Calculated properties

* antifluorite Rb2Te in Fm-3m: r2SCAN+rVV10 bulk elastic modulus 13 GPa